Simulation summary

r2SCAN on r2SCAN+rVV10 geometries predicts that a surface O atom (bonded to Hf, and to C of the adsorbate; 0.6 Å above the adsorbate-free surface's top heavy atom) beside intact adsorbed Cr(CO)6 on surface-hydroxylated m-HfO2(-111) (2.3 OH_t and 2.3 OH_br per nm²) (coverage 0.76 per nm²) (remark: a bond of the surface opens; less sure, as electrons probably drifted into a level that the hole pulls down) has a Bader charge of O (with the core hole, counting its charge) of -0.74 e.

r2SCAN on r2SCAN+rVV10 geometries predicts that an O atom (in C3H9O5Si; bonded to 2 O) of the adsorbed product of the step O-SiMe(OMe)2* + O3 → O-Si(OMe)2(OOOMe)* (earlier: SiMe(OMe)3 binds at O-H and loses OMe as MeOH) on α-cristobalite SiO2(101) surface with 4.9 single silanol groups per nm² (coverage 0.61 per nm²) (remark: the product may have lower forms) has a Bader charge of O (ground state) of -0.07 e.